Calculated properties

Crystal; System; Theory; Remark; Result
non-crystalline Al2O3 with 7.2 surface OH groups per square nanometer; reaction O-H* + SiCl4 → O-SiCl3* + HCl, at a gas pressure of 10 Pa, in a 1.11 nm² simulation cell; transition-state theory on r2SCAN+rVV10; "this method missed its lab check on sticking probabilities; a higher saddle may lie on the way; includes a surface proton's move; one patch of a glass that a learned potential made; other bonds change too; the slab has a lower form"; "log₁₀ of the net reaction rate per surface site (s⁻¹) at 150 °C, side reactions ignored 4.3; log₁₀ of the net reaction rate per surface site (s⁻¹) at 250 °C, side reactions ignored 4.2; log₁₀ of the net reaction rate per surface site (s⁻¹) at 350 °C, side reactions ignored 4.1; log₁₀ of the net reaction rate per surface site (s⁻¹) at 450 °C, side reactions ignored 3.8"
non-crystalline SiO2 with 4.1 surface OH groups per square nanometer; "reaction O-[C3H9Si]* + HfCpCl3 → O-Hf(C5H5)Cl2* + [C3H9Si]Cl (HfCpCl3 = trichloro(cyclopentadienyl)hafnium) at a full inhibitor layer of (dimethylamino)trimethylsilane (bound by SiMe3(NMe2) + H* → SiC3H9* + C2H7N; 2.8 per nm²), less one molecule per cell,, at a gas pressure of 10 Pa, in a 1.45 nm² simulation cell"; transition-state theory on r2SCAN+rVV10; "not checked against measurements; one patch of a glass that a learned potential made; the slab has a lower form; with estimated vibrations"; "log₁₀ of the net reaction rate per surface site (s⁻¹) at 150 °C, side reactions ignored -15.8; log₁₀ of the net reaction rate per surface site (s⁻¹) at 250 °C, side reactions ignored -13.2; log₁₀ of the net reaction rate per surface site (s⁻¹) at 350 °C, side reactions ignored -11.4"
bare W(110) surface; "reaction [S]* + Hf(NO3)4 → NO3* + [S]Hf(NO3)3* at a full inhibitor layer of butanethiol (bound by BuSH → C4H9* + S* + ½ H2; 2.7 per nm²), less one molecule per cell,, at a gas pressure of 10 Pa, in a 1.48 nm² simulation cell"; transition-state theory on optB88-vdW//r2SCAN+rVV10; "not checked against measurements; an upper limit; other bonds change too; with estimated vibrations"; "log₁₀ of the net reaction rate per surface site (s⁻¹) at 150 °C, side reactions ignored 4.1; log₁₀ of the net reaction rate per surface site (s⁻¹) at 250 °C, side reactions ignored 4.0; log₁₀ of the net reaction rate per surface site (s⁻¹) at 350 °C, side reactions ignored 4.0"
a-Si3N4 slab terminated by NH2 (4.3 nm⁻²) and NH (4.3 nm⁻²); "reaction [C4H7O2]* + HfCp(NMe2)3 → NMe2* + [C4H7O2]Hf(C5H5)(NMe2)2 (HfCp(NMe2)3 = (cyclopentadienyl)tris(dimethylamido)hafnium) at a full inhibitor layer of butanoic acid (bound by nPrCOOH + NH2* → C4H7O2* + NH3; 4.3 per nm²), at a gas pressure of 10 Pa, in a 1.16 nm² simulation cell"; transition-state theory on r2SCAN+rVV10; "not checked against measurements; from a constrained structure, not a true saddle; its edge-sharing tetrahedra may be unusually reactive; one patch of a glass that a learned potential made; the final products' energy is unknown; the slab has a lower form; with estimated vibrations"; "log₁₀ of the net reaction rate per surface site (s⁻¹) at 150 °C, side reactions ignored -74.2; log₁₀ of the net reaction rate per surface site (s⁻¹) at 250 °C, side reactions ignored -60.9; log₁₀ of the net reaction rate per surface site (s⁻¹) at 350 °C, side reactions ignored -51.8"
bare Ru(0001); "reaction HfCp(NMe2)3 → C11H22HfN3* + H* (by C-H scission; HfCp(NMe2)3 = (cyclopentadienyl)tris(dimethylamido)hafnium) at a full inhibitor layer of trichloro(propyl)silane (bound by Si(nPr)Cl3 → SiC3H7Cl* + 2 Cl*; 1.3 per nm²), 1.57 nm² cell, gas at 10 Pa"; transition-state theory on optB88-vdW//r2SCAN+rVV10; "not checked against measurements; assumes that the H is carried off; the inhibitors move aside, over an unknown barrier; with estimated vibrations"; "log₁₀ of the net reaction rate per surface site (s⁻¹) at 150 °C, side reactions ignored -0.6; log₁₀ of the net reaction rate per surface site (s⁻¹) at 250 °C, side reactions ignored 2.0; log₁₀ of the net reaction rate per surface site (s⁻¹) at 350 °C, side reactions ignored 3.5"
bare TiN(100); "reaction Mo(NtBu)2(NMe2)2 → Mo(NtBu)2(NMe2)* + NMe2* (Mo(NtBu)2(NMe2)2 = bis(tert-butylimido)bis(dimethylamido)molybdenum) at a full inhibitor layer of aniline (bound by aniline → C6H6N* + ½ H2; 4.5 per nm²), less one molecule per cell,, 1.78 nm² cell, gas at 10 Pa"; transition-state theory on rev-vdW-DF2//r2SCAN+rVV10; "not checked against measurements; a higher saddle may lie on the way; from a constrained structure, not a true saddle; other bonds change too; the inhibitors move aside, over an unknown barrier; with estimated vibrations"; "log₁₀ of the net reaction rate per surface site (s⁻¹) at 150 °C, side reactions ignored -39.4; log₁₀ of the net reaction rate per surface site (s⁻¹) at 250 °C, side reactions ignored -33.3; log₁₀ of the net reaction rate per surface site (s⁻¹) at 350 °C, side reactions ignored -29.1"
non-crystalline TiO2 with 4.1 surface OH groups per square nanometer; reaction Ru(PhEt)(Et-chd) → Ru(PhEt)* + Et-chd (Ru(PhEt)(Et-chd) = (1-ethyl-1,4-cyclohexadiene)(ethylbenzene)ruthenium), at a gas pressure of 10 Pa, in a 1.46 nm² simulation cell; transition-state theory on r2SCAN+rVV10; "this method missed its lab check on sticking probabilities; a higher saddle may lie on the way; a lower path may exist; an upper limit; crowded by its periodic images; its electronic state is in doubt; may be too low, as electrons probably enter the slab's coarsely sampled conduction band; one patch of a glass that a learned potential made"; "log₁₀ of the net reaction rate per surface site (s⁻¹) at 150 °C, side reactions ignored -5.3; log₁₀ of the net reaction rate per surface site (s⁻¹) at 250 °C, side reactions ignored -2.6; log₁₀ of the net reaction rate per surface site (s⁻¹) at 350 °C, side reactions ignored -1.7; log₁₀ of the net reaction rate per surface site (s⁻¹) at 450 °C, side reactions ignored -1.4"
amorphous HfO2 with 6.7 OH per nm²; "reaction O-[C3H9Si]* + Hf(NMe2)4 → O-Hf(NMe2)3* + [C3H9Si]NMe2 (Hf(NMe2)4 = tetrakis(dimethylamido)hafnium) at a full inhibitor layer of (dimethylamino)trimethylsilane (bound by SiMe3(NMe2) + H* → SiC3H9* + C2H7N; 2.5 per nm²), less one molecule per cell,, 1.19 nm² cell, gas at 10 Pa"; transition-state theory on rev-vdW-DF2//r2SCAN+rVV10; "not checked against measurements; from a constrained structure, not a true saddle; one patch of a glass that a learned potential made; other bonds change too; with estimated vibrations"; "log₁₀ of the net reaction rate per surface site (s⁻¹) at 150 °C, side reactions ignored -17.5; log₁₀ of the net reaction rate per surface site (s⁻¹) at 250 °C, side reactions ignored -15.6; log₁₀ of the net reaction rate per surface site (s⁻¹) at 350 °C, side reactions ignored -14.3"
Si(100)-(2×1), with one H on each dimer atom; "reaction MoCp2H2 → MoH(C5H5)2* + H* (opening one of the surface's Si-Si bonds; MoCp2H2 = bis(cyclopentadienyl)dihydridomolybdenum), 1.18 nm² cell, gas at 10 Pa"; transition-state theory on rev-vdW-DF2//r2SCAN+rVV10; "this method missed its lab check on sticking probabilities; the product can fall back, so it assumes a further step that takes 1 s"; "log₁₀ of the net reaction rate per surface site (s⁻¹) at 150 °C, side reactions ignored -12.4; log₁₀ of the net reaction rate per surface site (s⁻¹) at 250 °C, side reactions ignored -10.5; log₁₀ of the net reaction rate per surface site (s⁻¹) at 350 °C, side reactions ignored -10.7; log₁₀ of the net reaction rate per surface site (s⁻¹) at 450 °C, side reactions ignored -11.1"
bare Mo(110) surface; "reaction Mo(cht)(CO)3 → Mo(cht)(CO)2* + CO* (Mo(cht)(CO)3 = tricarbonyl(cycloheptatriene)molybdenum) at a full inhibitor layer of aniline (bound by aniline → C6H6N* + ½ H2; 2.6 per nm²), at a gas pressure of 10 Pa, in a 1.54 nm² simulation cell"; transition-state theory on optB88-vdW//r2SCAN+rVV10; "not checked against measurements; a higher saddle may lie on the way; from a constrained structure, not a true saddle; its electronic state is in doubt; with estimated vibrations"; "log₁₀ of the net reaction rate per surface site (s⁻¹) at 150 °C, side reactions ignored -18.7; log₁₀ of the net reaction rate per surface site (s⁻¹) at 250 °C, side reactions ignored -16.0; log₁₀ of the net reaction rate per surface site (s⁻¹) at 350 °C, side reactions ignored -14.5"
non-crystalline Ta2O5 with 4.7 surface OH groups per square nanometer; reaction O-H* + HfCl4 → O-HfCl3* + HCl, at a gas pressure of 10 Pa, in a 1.27 nm² simulation cell; transition-state theory on optB88-vdW//r2SCAN+rVV10; "r2SCAN+rVV10 missed its lab check on sticking probabilities; a lower path may exist; one patch of a glass that a learned potential made; other bonds change too; the slab has a lower form; with estimated vibrations"; "log₁₀ of the net reaction rate per surface site (s⁻¹) at 150 °C, side reactions ignored 4.1; log₁₀ of the net reaction rate per surface site (s⁻¹) at 250 °C, side reactions ignored 4.1; log₁₀ of the net reaction rate per surface site (s⁻¹) at 350 °C, side reactions ignored 4.1; log₁₀ of the net reaction rate per surface site (s⁻¹) at 450 °C, side reactions ignored 4.0"